DFT results

compound  case  theory  remark  result
F on N's site with added H near the interface of SiO2 on the polar faces of GaN  Ga-face GaN(0001)/SiO2, interface no. 1, 3.2 Å on the GaN side  HSE  one site in one model; its depth differs with its charge  net spin moment (charge state +3) 0.00 μB
vacancy on the Ga site near the interface of SiO2 on both polar surfaces of Al0.25Ga0.75N  3.9 Å inside Al0.25Ga0.75N from its N-polar (000-1) interface with SiO2 (interface 2), bonded to 4 N  HSE  one site in one model  net spin moment (charge state 0) 3 μB; shortest distance across the vacancy, N-N (charge state 0) 3.27 Å; largest Hirshfeld spin of one atom, on N (charge state 0) 0.74 μB
a Ga dangling bond (backed by three As) with added Cl near the interface of Al2O3 on In0.5Ga0.5As(110)  1.1 Å into the In0.5Ga0.5As from interface 1, the upper (110) face of In0.5Ga0.5As against Al2O3  HSE  one site in one model; the passivant also bonds to other atoms  net spin moment (charge state 0) 0.00 μB; length of the Cl atom's shortest bond, to Ga (charge state 0) 2.379 Å; intrinsic atomic orbital (IAO) charge of the Cl atom (charge state 0) -0.23 e
a Ga vacancy near the interface of Al2SiO5 on GaN(0001)  4.1 Å into the GaN from interface 2, the N face, (000-1), of GaN against Al2SiO5, at a site bonded to 4 N  HSE  one site in one model  net spin moment (charge state 0) 3 μB; shortest distance across the vacancy, N-N (charge state 0) 3.38 Å; largest Hirshfeld spin of one atom, on N (charge state 0) 0.74 μB
silicon vacancy near the interface between SiO2 and Si0.75Ge0.25(110) strained to the Si lattice  depth in Si0.75Ge0.25 = 2.9 Å relative to interface 1, first-shell neighbours 2×Ge, 2×Si  HSE  one site in one model; its rebonding leaves an atom further out short of a bond  net spin moment (charge state 0) 0.00 μB; shortest distance across the vacancy, Ge-Ge (charge state 0) 3.50 Å
interstitial O defect in the near-interface region of a SiO2/4H-SiC(1-100) stack  located 0.1 Å inside the amorphous SiO2 layer from interface 2, coordinated by 1 C + 2 Si at charge +2 and by 2 Si at charge -2  HSE  one site in one model  net spin moment (charge state +1) 1 μB; length of the O atom's shortest bond, to C (charge state +1) 1.407 Å; intrinsic atomic orbital (IAO) charge of the O atom (charge state +1) -0.56 e; largest Hirshfeld spin of one atom, on C (charge state +1) 0.53 μB
O-deficient site (V_O) with added S close to the a-La2O3/a-SiO2 interface  distance from interface 1 into the amorphous La2O3: 1.8 Å  HSE  one site in one model; the defect moves or rebonds away from this site; its depth differs with its charge  net spin moment (charge state +2) 0.00 μB; length of the S atom's shortest bond, to O (charge state +2) 1.701 Å; intrinsic atomic orbital (IAO) charge of the S atom (charge state +2) -0.01 e
As vacancy in the interfacial region of pseudomorphic In0.5Ga0.5P on GaAs(001)  4.9 Å from interface 1 on the GaAs side, site with 4 Ga neighbors  HSE  one site in one model; the defect moves or rebonds away from this site  net spin moment (charge state -3) 0.00 μB; shortest distance across the vacancy, Ga-Ga (charge state -3) 2.42 Å
P on N's site beside a vacancy of N in free-standing monolayer h-BN  -  HSE  such sites, shapes and spins missed their lab check  net spin moment (charge -1) 0.0 μB; distance from the P atom to its nearest neighbour, B (charge -1) 1.85 Å; Bader charge of the P atom (charge -1) -0.55 e
an O vacancy near the interface of GeO2 on Ge(111)  4.7 Å into the amorphous GeO2 from interface 1, at a site bonded to 2 Ge  HSE  one site in one model  net spin moment (charge state 0) 0.00 μB; shortest distance across the vacancy, Ge-Ge (charge state 0) 2.47 Å
near-interface H interstitial in the o-HfO2(100)/a-Al2O3 stack  3.5 Å inside a-Al2O3 from interface 1, coordinated by 1 O (q = +1) or 2 Al (q = -1)  HSE  one site in one model  net spin moment (charge state -1) 0.00 μB; length of the H atom's shortest bond, to Al (charge state -1) 1.703 Å; intrinsic atomic orbital (IAO) charge of the H atom (charge state -1) -0.27 e
extra oxygen atom in an interstitial position near the (001) Si/SiO2 boundary (atomistic model 3)  d = 0.1 Å into Si from interface 1, 2-fold Si coordination for q = 0, 2-fold for q = -2  HSE  one site in one model; its rebonding leaves an atom further out short of a bond  net spin moment (charge state -1) 1 μB; length of the O atom's shortest bond, to Si (charge state -1) 1.611 Å; intrinsic atomic orbital (IAO) charge of the O atom (charge state -1) -0.92 e; largest Hirshfeld spin of one atom, on Si (charge state -1) 0.52 μB